Calculations on an ordered monolayer of the carboxylic acid C12H25NO2 (R-COOH → RCOO* + H*, R = 11-aminoundecyl, H* on a surface anion) on bare rutile SnO2(110) (4.66 molecules per nm², 2 per cell) with rev-vdW-DF2 (remark: not checked against measurements; sensitive to the slab's thickness; not every molecule is bonded to the surface; protons moved, so the layer isn't quite the equation's product) yield a reaction energy per molecule relative to the uncoated surface and gas-phase molecules (negative = favorable) of -2.77 eV and an area-normalized reaction energy with respect to the uncoated substrate and the vapor (negative values favorable) of -12.9 eV/nm².